DFT results

[GGA-PBEsol] Co_4 cluster on the hydroxylated (1̄11) surface of monoclinic HfO₂ with 2.3 nm⁻² terminal OH and 2.3 nm⁻² bridging OH, most stable configuration found, no reaction with the surface (remark: the same calculation in r2SCAN+rVV10 missed its lab check; rests on an intact structure that is metastable against reacting with the surface): energy to detach one atom as an isolated adatom = 1.21 eV
[r2SCAN meta-GGA] NiSi (nickel monosilicide) (Pnma), Ge_Si–O_Ni pair with O off-center, MnP prototype, 96-site cell, pair distance d = 4.56 Å vs 3.48 Å between their ideal sites, no host neighbors in common, O 3-fold coordinated by Si (remark: not checked against measurements; may include binding to the vacancy beside O): binding energy (positive if they attract) = -0.021 eV
[r²SCAN-D4/SMD//B3LYP-D4] the aqueous oxidation of the Ge-Si bond of Ge(SiH3)3-SiH3 (a cluster model of SiGe) by H2O2 with NH3, 3 further explicit waters, etchant at 1 mol/L, its parts already together, multistep oxidation (remark: this method missed its lab check): Gibbs energy of the reactant complex relative to the separated reactants (25 °C) = 29.8 kJ/mol, Gibbs energy of the first transition state relative to the separated reactants (Si-O forms, 25 °C) = 57.4 kJ/mol, Gibbs energy of the first intermediate relative to the separated reactants (with the bond whole, 25 °C) = 48.5 kJ/mol, Gibbs energy of the second transition state relative to the separated reactants (Ge-Si breaks, 25 °C) = 53.3 kJ/mol, Gibbs energy of the second intermediate relative to the separated reactants (with the bond broken and nothing in its place, 25 °C) = 36.4 kJ/mol, Gibbs energy of the third transition state relative to the separated reactants (Ge-O forms and O-O breaks, 25 °C) = 40.2 kJ/mol
[transition-state theory on HSE06-D3(BJ)//r²SCAN+rVV10] clean GaAs(001)-β2(2×4), reaction PH2C(CH3)3(g) → PHC(CH3)3* + H* (dissociative adsorption) at the two atoms of one dimer (bare As and bare As), the dimer is a top one, 2.55 nm² cell (remark: r2SCAN+rVV10 missed its lab check on barriers; the adsorbed state is at another site): log10 of the rate constant of crossing the barrier in s⁻¹ (from the adsorbed state, 400 °C) = -0.9, log10 of the rate constant of crossing the barrier in s⁻¹ (from the adsorbed state, 550 °C) = 1.5, log10 of the rate constant of crossing the barrier in s⁻¹ (from the adsorbed state, 700 °C) = 3.3
[harmonic transition-state theory on rev-vdW-DF2] Al(N(CH₃)₂)3* + CuI* → Al(N(CH₃)₂)3I* + Cu* on Al/Cu-terminated η2-CuAl(001), axes b < c < a (remark: this method missed its lab check on barriers; the barrier may be too low, as DFT didn't follow the whole path): log10 of the forward rate constant in s⁻¹ (200 °C, per site at unit coverages) = -1.1, log10 of the forward rate constant in s⁻¹ (300 °C, per site at unit coverages) = 1.2, log10 of the forward rate constant in s⁻¹ (400 °C, per site at unit coverages) = 2.8, log10 of the backward rate constant in s⁻¹ (300 °C, per site at unit coverages) = 6.9
[HSE06 on r²SCAN+rVV10 geometries] 2H-MoSe₂ (P63/mmc) substitutionally doped with iodine to 6.7×10²⁰ cm⁻³ (2.08% of the selenium sites), bulk layered material, ordered neutral dopants, lattice constants fixed at pristine r2SCAN+rVV10 values, SOC neglected (remark: not checked against measurements; its carriers are neither clearly free nor bound): calculated mean energy of the majority-spin impurity band in the gap (above the valence band edge) = 1.27 eV, calculated bottom of the majority-spin impurity band in the gap (above the valence band edge) = 1.03 eV, calculated top of the majority-spin impurity band in the gap (above the valence band edge) = 1.34 eV, filling of the majority-spin impurity band in the gap = 50 %, share on I of the majority-spin impurity band in the gap = 8 %, share on I's neighbors of the majority-spin impurity band in the gap = 56 %
[rev-vdW-DF2] Q³ α-cristobalite SiO₂(101) surface (4.9 SiOH nm⁻²), band of the O-H stretch of OH bonded to Si (one mode per cell) at the reacting site before the step In-O-H* + HfCl4 → In-O-HfCl3* + HCl (earlier: InMe3 binds at O-H and loses Me as CH4, then H2O replaces the grafted group's Me with OH, releasing CH4 (twice)), cell area 1.6 nm² (remark: not checked against measurements): infrared intensity (per cell, field normal to the surface) = 2.9 km/mol
[r²SCAN + one-dimensional multiphonon theory with HSE06 coupling] alpha-alumina, vacancy-Y pair (V_O–Y_Al), net magnetization 1 μB (q = +1), 0 μB (q = 0) (remark: other routes probably dominate; such values missed their lab check badly, and real capture can be far faster): direct multiphonon capture cross-section at 300 K (electron capture at charge +1) = 1.6e-19 cm²